DFT results

PbHg₂I₆ (P1, no. 1) by optB86b-vdW → density 6.15 g/cm³
Li2HF (P3m1) by r2SCAN → density 1.43 g/cm³, energy above competing phases 38 meV/atom, cohesive energy 3.37 eV/atom
CsRh(SeO₄)₂ (P-3, no. 147) by r2SCAN+rVV10 → density 4.59 g/cm³, energy above competing phases 3 meV/atom, cohesive energy 3.92 eV/atom
Na₇HgCd (F222, no. 22) by r2SCAN → density 2.69 g/cm³, energy above competing phases 10 meV/atom, cohesive energy 1.09 eV/atom, states at Fermi level 0.40 per eV per atom
SeO2 (Pna21) by r2SCAN+rVV10 → density 4.26 g/cm³, energy above competing phases 31 meV/atom, cohesive energy 3.52 eV/atom; vs measured: SeO2 (downeyite, P42/mbc): density = 4.161 g/cm³ (X-ray)
K₂HfSe₃ (R-3, no. 148) by r2SCAN+rVV10 → density 4.87 g/cm³, energy above competing phases 13 meV/atom, cohesive energy 4.33 eV/atom
Ba6RhBi2 (P-62m) by r2SCAN+rVV10 → density 6.29 g/cm³, energy above competing phases 85 meV/atom, cohesive energy 3.39 eV/atom, states at Fermi level 0.87 per eV per atom
YCdSn₂ (P4/mmm, no. 123) by PBE → density 7.23 g/cm³, energy above competing phases 13 meV/atom, cohesive energy 3.27 eV/atom, states at Fermi level 0.47 per eV per atom
KNbWO6 (P2) by r2SCAN → density 5.61 g/cm³, energy above competing phases -9 meV/atom, cohesive energy 6.19 eV/atom
LaBrCl (P4/nmm, no. 129) by r2SCAN+rVV10 → density 5.25 g/cm³, energy above competing phases 39 meV/atom, cohesive energy 4.63 eV/atom, states at Fermi level 0.31 per eV per atom
Zr₂SnN (P6₃/mmc, no. 194) by r2SCAN+rVV10 → density 7.63 g/cm³, energy above competing phases 49 meV/atom, cohesive energy 6.34 eV/atom, states at Fermi level 0.41 per eV per atom
LaBiO2Te (C2/m) by r2SCAN+rVV10 → density 8.04 g/cm³, energy above competing phases 19 meV/atom, cohesive energy 5.17 eV/atom